Q: What does GFN1-xTB (tight binding) give for B2NP (P-4m2, #115) (+3% biaxial strain in the (110) plane)?
A: The volume is 9.1 Å^3/atom.